PET-OMat-S (machine-learned potential) gives AlIrZn2 (space group I-4m2) a shear modulus (Hill average) of 58.97 GPa, a Young's modulus (Hill average) of 156.2 GPa, an elastic constant C11 of 189.7 GPa, an elastic constant C12 of 141.6 GPa, an elastic constant C13 of 112.5 GPa and an elastic constant C33 of 224.6 GPa.
SevenNet-0 (machine-learned potential) gives HfNb4Mo (space group Amm2) a shear modulus (Hill average) of 10.71 GPa, a Young's modulus (Hill average) of 31.47 GPa, a highest zone-centre vibration of the computed cell of 165.8 cm⁻¹, an energy of mixing from Hf5Mo and Nb5Mo in the Cmmm structure of 25.21 meV/atom, a Poisson's ratio (Hill average) of 0.470 and a longitudinal speed of sound in a polycrystal of 4.385 km/s.
PET-OMAD-S (machine-learned potential) predicts that La2B3C (space group Imm2) has a shear modulus (Hill average) of 182.9 GPa, a Young's modulus (Hill average) of 387.0 GPa, a Poisson's ratio (Hill average) of 0.058, a longitudinal speed of sound in a polycrystal of 7.451 km/s, a transverse speed of sound in a polycrystal of 5.103 km/s and an elastic Debye temperature of 709.3 K.
PET-MAD-S 1.6+D3(BJ) (machine-learned potential) predicts that InGaAlAs3 (space group P3m1) has a shear modulus (Hill average) of 34.49 GPa, a Young's modulus (Hill average) of 87.63 GPa, an elastic constant C11 of 114.2 GPa, an elastic constant C12 of 40.90 GPa, an elastic constant C13 of 32.60 GPa and an elastic constant C33 of 131.9 GPa.